Calculated properties

Formula  System  Method  Remark  Result
amorphous indium zinc oxide with an atomic In:Zn ratio of 1:1  Zn atom (bonded to 4 O at 1.91 to 2.16 Å), defect-free quenched configuration #7  r²SCAN  such values missed their lab check; a learned potential made the glass  ⁶⁷Zn NMR quadrupolar coupling parameter C_Q 24.7 MHz; electric field gradient asymmetry parameter 0.73
amorphous Ga-Zn oxide (Ga:Zn = 1:2)  Zn atom (bonded to 4 O; 3.78 Å from the defect) at an O vacancy holding one H (charge -1; as H on metal; the missing O was bonded to 2 Ga and 1 Zn; nearest metals Zn at 1.8 Å, Ga at 1.9 Å, Ga at 2.1 Å, Zn at 2.7 Å and Ga at 3.4 Å)  LAK on r²SCAN geometries  such values missed their lab check; a learned potential made the glass; metals trap two of the electrons, and in HSE06 such forms are almost never as stable as charge +1  ⁶⁷Zn NMR quadrupolar coupling parameter C_Q 38.2 MHz